Computed values

When an O vacancy near the interface of amorphous HfO2 on monolayer WS2 (6.1 Å into the amorphous HfO2 from interface 1, at a site bonded to 3 Hf) is calculated with TASK (remark: one site in one model; one charge is only metastable; the same calculation in HSE06 missed its lab check), the +1/0 transition energy above the valence-band top of single-layer WS2 is 2.90 eV.